Calculated properties

Task: estimate the HSE06 result for Na<sub>8</sub>GdGa<sub>5</sub>Ge<sub>6</sub>O<sub>24</sub>(BH<sub>4</sub>)<sub>2</sub> in P-4.
Answer: calculated bandgap 5.4 eV

Task: estimate the HSE06 with spin-orbit coupling result for GaSi3Sb in Cc.
Answer: ΔE<sub>g</sub> (smallest vertical gap minus band gap, HSE06 with SOC) 0.76 eV and decrease in the HSE06 bandgap on including SOC 0.06 eV

Q: What does r²SCAN give for V<sub>5</sub>W<sub>4</sub>S in Cmcm?
A: The ΔE<sub>f</sub> is -0.3 eV atom⁻¹.

Q: What does r2SCAN+D4 give for a GaSCl(10-12) slab in P3c1?
A: The surface energy γ is 0.3 J m-2.

Task: estimate the r2SCAN0 result for BeAl<sub>15</sub>Hf<sub>7</sub>O<sub>36</sub>(AsO<sub>4</sub>) in P1.
Answer: ρ<sub>calc</sub> 5.67 g/cm^3 and formation energy with respect to competing phases 123 meV per atom

Q: What does r2SCAN+U give for Ba<sub>3</sub>BeV<sub>4</sub>(PO<sub>4</sub>)<sub>8</sub> in P1?
A: The calculated bandgap is 1.1 eV.

Q: What does r²SCAN give for Mn3Pt in P-4m2?
A: The maximum magnetic moment on an individual atom is 3.86 μB, the magnetization is 0.00 T, the magnitude of the spin polarization at the Fermi level is 0.00 % and the energy change from FM to the most stable non-FM ordering is -234 meV per magnetic atom.
Experimentally, Mn3Pt (Cu3Au type, Pm-3m) has an ordered moment of 3 μB (for Mn, 77 K, atomically ordered).

Q: What does r2SCAN+rVV10 give for GaSiTe in R-3m?
A: The mean atomic volume is 27 A^3/atom.